r2SCAN+rVV10 gives one adsorbed C atom on an Zr(0001) substrate (remark: this method missed its lab check on barriers; the adatom is metastable, as it's lower once it enters or rearranges the surface; it may sink or react before it hops; the slab's magnetism may be an artefact) an adatom migration barrier for hopping in the most favorable direction of 0.743 eV.